DFT results

## Hf(NEtMe)4 adsorbed on Ru(0001), with a full layer of H in fcc hollows, adsorbed without dissociation, 0.63/nm²
r2SCAN+rVV10 results
remark: at best metastable, as a reacted form is lower in r2SCAN+rVV10
shortest nonbonded H···Ru distance between adsorbate H and surface Ru: 2.75 Å
largest change in Hf-N bond length on adsorption: 0.040 Å